DFT results

[r²SCAN] Sc2Ni2Be in C2/c: average atomic basin volume of scandium from Bader analysis = 11.5 Å³, average atomic basin volume of nickel from Bader analysis = 21.9 Å³, average atomic basin volume of beryllium from Bader analysis = 6.3 Å³
[r²SCAN] TaVMo3 in Cmcm, #63: hyperbolic window width = 0.00 eV, interband ε_2 averaged over 800–2500 nm = 43
[r²SCAN] Ac2Mn2S5 in C2/m, #12: n-type DOS effective mass = 0.67 mₑ, electron effective density of states (Nc) at 300 K = 1.4e+19 per cm³, energy difference from the first conduction band to the next with the same spin = 0.82 eV, valence-band hole effective mass = 1.7 mₑ, m_h* (DOS) = 3.5 mₑ, VB effective density of states at 300 K = 1.6e+20 per cm³
[r2SCAN+rVV10] C2H5N2Cl in Cmc21, #36: Cl 3p electron count per atom (filled states) = 5.7, mean energy of the filled chlorine 3p states measured from the valence band edge = -0.32 eV
[r²SCAN] Zr3CSb in Cmcm, #63 (remark: metallic, and in good metals electrons carry most of the heat): bulk modulus divided by modulus of rigidity = 1.73, longitudinal elastic wave velocity (v_l) = 5.90 km s⁻¹, v_t = 3.37 km s⁻¹, v_m = 3.74 km s⁻¹, Debye temperature θ_D = 419 K, minimum lattice thermal conductivity = 0.99 W/(m·K)
[r²SCAN] CaRu2C2 in Fddd: average atomic basin volume of calcium from Bader analysis = 12.8 Å³, average atomic basin volume of ruthenium from Bader analysis = 15.8 Å³, average atomic basin volume of carbon from Bader analysis = 11.4 Å³
[r²SCAN] Ba2In3Ga4Sn in P-4m2, #115: enthalpy of formation = -0.5 eV atom⁻¹
[r²SCAN] Tl2PbOsO6 in R-3, #148 (remark: elastically unstable): C11 = 91.6 GPa, C12 = 79.8 GPa, C13 = 47.3 GPa, C33 = 71.4 GPa, C44 = 11.8 GPa, C14 = -7.2 GPa
[r²SCAN] Mn2CuSb3 in P-4m2: enthalpy of formation = 0.0 eV atom⁻¹
[r²SCAN] TaNb6Sn in Pm-3, #200: density of states at the Fermi level = 0.83 per eV per atom
[r²SCAN] CaPt in P63/mmc, #194: calcium electric field gradient (V_zz) = 2.68 ×10²¹ V/m², EFG asymmetry parameter η at the Ca site = 0.00, absolute value of eQV_zz/h at the calcium nucleus = 2.65 MHz, highest ν_NQR(Ca) = 0.567 MHz
[r2SCAN+rVV10] Y8CAs3Te3 in R-3m, #166: unscreened free-carrier plasma energy ħω_p = 2.81 eV, lowest unscreened intraband plasma energy over electric-field directions = 2.03 eV, lowest plasmon energy ħω_pl = 15.60 eV, solar energy absorption of an opaque layer = 65 %, fraction of daylight transmitted by a 10-nm-thick film = 56 %, hyperbolic window width = 0.00 eV